PBEsol gives the manganese impurity atom on the (0001) facet of Ru (P63/mmc) (unreconstructed stepped (01-19) slab, B-type steps (close-packed, triangular microfacet) alternating with A-type, terraces 10.5 Å wide on average, Mn impurity on an outermost-layer Ru site at the centre of the terrace, 8.1 Å of step per impurity) a Δz above the unrelaxed top layer of the terrace of -0.04 angstrom and a shortest manganese-ruthenium distance of 2.58 angstrom.